Computed values

When an O atom (bonded to 2 In and 1 Ga; 2.60 Å from the defect) at an O vacancy (charge 0; the missing O was bonded to 3 In and 1 Zn; nearest metals In at 1.7 Å, Zn at 1.7 Å, In at 2.3 Å, In at 2.6 Å and Ga at 3.6 Å) in non-crystalline InGaZnO4 is calculated with HSE06 on r2SCAN geometries (remark: such values missed their lab check; a learned potential made the glass), the nuclear quadrupole coupling constant C_Q of ¹⁷O is 6.37 MHz.